Task: estimate the HISS+SOC result for ZrPdSi (space group P-62m).
Answer: average DOS within approximately ±0.2 eV of the Fermi level 0.282 states/eV per atom

Task: estimate the WC result for ScAuHg (space group P4/mmm).
Answer: average DOS within approximately ±0.2 eV of the Fermi level 0.497 states/eV per atom